Simulation summary

Crystal & Symmetry & Case & Functional & Remark & M$_{tot}$ per cell [μB] & Maximum site-projected spin moment [μB] \\
\hline
SrZnC2N4 & P21/m & neutral Zn vacancy, 32-atom cell & PBEsol & doubtful: the moment doesn't fit the electron count, so bands are partly filled on this k-mesh & 0.637 & 0.069 \\